Computed values

With r2SCAN+rVV10, we obtain for Ir2N (P63/mmc) a magnetization M of 0.00 μB per atom.
Calculations on Mg2NbN3 (magnesium niobium nitride) (C2/c, No. 15) with DFT-HSE06 yield a magnetization M of 0.00 μB per atom.
With DFT-r2SCAN, we obtain for KSc6Hf2N9 (potassium scandium hafnium nitride) (P-3m1, No. 164) a calculated density of 6.00 g/cm3, a decomposition energy ΔEd (compound minus competing phases) of 1 meV per atom and a cohesive energy Ec of 6.49 eV per atom.
With r2SCAN+rVV10, at 300 K with vibrations, we obtain for GdSI (Pmmn, No. 59) an equilibrium volume at 300 K (r2SCAN + phonons) of 35.62 Å3/atom.
With DFT-PBEsol, we obtain for LaTi3VN5 (lanthanum titanium vanadium nitride) (Pmmn, No. 59) an average volume per atom of 10.6 Å3/atom.
Calculations on Lu4Ta11ReO36 (lutetium tantalum rhenium oxide) (P1, No. 1) with r2SCANh yield a bandgap calculated with spin–orbit coupling (SOC) of 1.51 eV, a calculated density of 9.14 g/cm3 and a decomposition energy ΔEd (compound minus competing phases) of 19 meV per atom.
Calculations on Nb12WO33 (C2) with DFT-r2SCAN yield a calculated density of 4.75 g/cm3, a decomposition energy ΔEd (compound minus competing phases) of -4 meV per atom and a cohesive energy Ec of 6.73 eV per atom.
With DFT-r2SCAN, we obtain for SrRh (Pnma) (remark: the magnetic order is undecided) a magnetization M of 0.00 μB per atom.
With DFT-r2SCAN, we obtain for Ru4Pt3 (Pnma) a calculated density of 16.45 g/cm3, a decomposition energy ΔEd (compound minus competing phases) of 39 meV per atom, a cohesive energy Ec of 6.03 eV per atom and an electronic DOS g(EF) of 0.95 per eV per atom.
With r2SCAN+rVV10, we obtain for Mg8In11Sn8As27 (magnesium indium tin arsenide) (I-4m2, No. 119) a magnetization M of 0.00 μB per atom.
Calculations on CuAlTe2 (copper aluminum telluride) (P21/c, No. 14) with r2SCAN+rVV10 yield an average volume per atom of 25.0 Å3/atom.
Calculations on the (100) surface of LiBi4S7 (lithium bismuth sulfide) (C2/m, No. 12) with r2SCAN+rVV10 yield a γ_surf of 0.32 J/m2.
With rev-vdW-DF2, we obtain for Hf2N3H2 (R-3m, No. 166) a calculated density of 9.33 g/cm3, a decomposition energy ΔEd (compound minus competing phases) of 62 meV per atom and an electronic DOS g(EF) of 0.14 per eV per atom.
Calculations on Ga2Al2GeSb2Te(021) (P21212, No. 18) with r2SCAN+rVV10 yield a γ_surf of 0.75 J/m2.
With DFT-r2SCAN, we obtain for MoSi2-type Au2Al(110) a γ_surf of 0.77 J/m2.
With DFT-r2SCAN, we obtain for ordered Zn2BeSn1.25Si1.75N6(-211) (P1, No. 1) (remark: may be polar) a γ_surf of 1.96 J/m2.